Computed values

Calculations on the reaction [C4H8O]* + Ru(tmm)(CO)3 → [C4H8O]Ru(tmm)(CO)2* + CO (Ru(tmm)(CO)3 = tricarbonyl(trimethylenemethane)ruthenium) at a full inhibitor layer of butanal (bound by butanal → C4H8O*; 0.9 per nm²) on amorphous Si3N4 with 4.3 NH2 and 4.3 NH per nm² (1.16 nm² cell, gas at 10 Pa) with transition-state theory on rev-vdW-DF2//r2SCAN+rVV10 (remark: not checked against measurements; a spectator ligand has slipped on or left its metal; its edge-sharing tetrahedra may be unusually reactive; one patch of a glass that a learned potential made; the slab has a lower form; with estimated vibrations) yield a log10 of the rate constant of the reaction from the adsorbed state in s⁻¹ (250 °C) of -14.7.

With transition-state theory on HSE06-D3(BJ)//r2SCAN+rVV10, we obtain for the reaction O-[C4H12NSi]* + HfCp(NMe2)3 → O-Hf(C5H5)(NMe2)2* + [C4H12NSi]NMe2 (HfCp(NMe2)3 = (cyclopentadienyl)tris(dimethylamido)hafnium) at a full inhibitor layer of bis(dimethylamino)dimethylsilane (bound by SiMe2(NMe2)2 + H* → SiC4H12N* + C2H7N; 1.7 per nm²) on a-HfO2 with a surface OH coverage of 6.7 per nm² (in-plane cell area 1.19 nm², pressure of the gas 10 Pa) (remark: not checked against measurements; a higher saddle may lie on the way; an unconfirmed saddle; one patch of a glass that a learned potential made; other bonds change too; with estimated vibrations) a log10 of the rate constant of the reaction from the adsorbed state in s⁻¹ (250 °C) of -12.9.

With transition-state theory on HSE06-D3(BJ)//r2SCAN+rVV10, we obtain for the reaction O-[C4H12NSi]* + MoOCl4 → O-MoOCl3* + [C4H12NSi]Cl at a full inhibitor layer of bis(dimethylamino)dimethylsilane (bound by SiMe2(NMe2)2 + H* → SiC4H12N* + C2H7N; 1.8 per nm²), less one molecule per cell, on a-Al2O3 with a surface OH coverage of 7.2 per nm² (in-plane cell area 1.11 nm², pressure of the gas 10 Pa) (remark: not checked against measurements; an unconfirmed saddle; one patch of a glass that a learned potential made; other bonds change too; the slab has a lower form; with estimated vibrations) a log10 of the rate constant of the reaction from the adsorbed state in s⁻¹ (400 °C) of 7.2.

With transition-state theory on HSE06-D3(BJ)//r2SCAN+rVV10, we obtain for the reaction PH3 → PH2* + H* (with the H going to the surface's O, opening one of the surface's Si-O bonds) on methylated amorphous SiO2 (a model of SiOCH), with 2.8 Si-CH3 and 1.4 OH per nm² (1.45 nm² cell, gas at 10 Pa) (remark: r2SCAN+rVV10 missed its lab check on sticking probabilities; a lower path may exist; one patch of a glass that a learned potential made; the slab may have a lower form; with estimated vibrations) a log10 of the rate constant of the reaction from the adsorbed state in s⁻¹ (250 °C) of -15.3.

Calculations on the reaction [C5H7O2]* + Ru(cymene)(chd) → [C5H7O2]Ru(cymene)* + chd (Ru(cymene)(chd) = (1,3-cyclohexadiene)(p-cymene)ruthenium) at a full inhibitor layer of acetylacetone (enol) (bound by Hacac → C5H7O2* + ½ H2; 2.5 per nm²), less one molecule per cell, on clean Ru(0001) surface (in-plane cell area 1.57 nm², pressure of the gas 10 Pa) with transition-state theory on optB88-vdW//r2SCAN+rVV10 (remark: not checked against measurements; from a constrained structure, not a true saddle; the true top may be higher; with estimated vibrations) yield a log10 of the rate constant of the reaction from the adsorbed state in s⁻¹ (250 °C) of 1.6.

With transition-state theory on rev-vdW-DF2//r2SCAN+rVV10, we obtain for the reaction MoO2(acac)2 → MoO2(acac)2* (between the inhibitors; MoO2(acac)2 = bis(acetylacetonato)dioxomolybdenum) at a full inhibitor layer of bis(dimethylamino)dimethylsilane (bound by SiMe2(NMe2)2 → SiC6H17N2* + ½ H2; 2.0 per nm²) on clean Mo(110) surface (in-plane cell area 1.54 nm², pressure of the gas 10 Pa) (remark: not checked against measurements; from a constrained structure, not a true saddle; the adsorbed precursor is ionized, so this holds only at about one per cell; the inhibitors move aside, over an unknown barrier; the top may be a constrained point on the way into the layer; with estimated vibrations) a log10 of the rate constant of the reaction from the adsorbed state in s⁻¹ (250 °C) of -1.7.

Calculations on the reaction [C4H9S]* + HfCl4 → Cl* + [C4H9S]HfCl3 at a full inhibitor layer of butanethiol (bound by BuSH + OH* → C4H9S* + H2O; 3.0 per nm²), less one molecule per cell, on monoclinic ZrO2(-111), hydroxylated (4.5 bridging OH per nm²) (in-plane cell area 1.33 nm², pressure of the gas 10 Pa) with transition-state theory on rev-vdW-DF2//r2SCAN+rVV10 (remark: not checked against measurements; from a constrained structure, not a true saddle; the products lie above the transition state; the top may be a constrained point on the way into the layer; with estimated vibrations) yield a log10 of the rate constant of the reaction from the adsorbed state in s⁻¹ (250 °C) of -2.5.

Calculations on the reaction HfCp(NMe2)3 → Hf(C5H5)(NMe2)2* + NMe2* (HfCp(NMe2)3 = (cyclopentadienyl)tris(dimethylamido)hafnium) at a full inhibitor layer of butanethiol (bound by BuSH → C4H9* + S* + ½ H2; 2.7 per nm²) on clean W(110) surface (in-plane cell area 1.48 nm², pressure of the gas 10 Pa) with transition-state theory on rev-vdW-DF2//r2SCAN+rVV10 (remark: not checked against measurements; an unconfirmed saddle; the inhibitors move aside, over an unknown barrier; with estimated vibrations) yield a log10 of the rate constant of the reaction from the adsorbed state in s⁻¹ (250 °C) of -11.8.

Calculations on the reaction Ru(PhEt)(Et-chd) → Ru(PhEt)* + Et-chd* (Ru(PhEt)(Et-chd) = (1-ethyl-1,4-cyclohexadiene)(ethylbenzene)ruthenium) at a full inhibitor layer of butanal (bound by butanal → C4H7O* + ½ H2; 5.6 per nm²) on clean TiN(100) (in-plane cell area 1.78 nm², pressure of the gas 10 Pa) with transition-state theory on optB88-vdW//r2SCAN+rVV10 (remark: not checked against measurements; from a constrained structure, not a true saddle; its electronic state is in doubt; with estimated vibrations) yield a log10 of the rate constant of the reaction from the adsorbed state in s⁻¹ (250 °C) of -39.8.